Simulation summary

Ba2ClInO3 (space group P4/nmm) | r2SCAN meta-GGA | share of O p in the valence edge 93 %
Ba3N4OOs (space group I4/mcm) | r2SCAN meta-GGA | share of O p in the valence edge 72 %
BaCdOS (space group Pnma) | r2SCAN meta-GGA | share of O p in the valence edge 36 %
NiO (space group Fm-3m) | r2SCAN meta-GGA | share of O p in the valence edge 24 %
BaZnOS (space group Cmcm) | r2SCAN+rVV10 | share of O p in the valence edge 26 %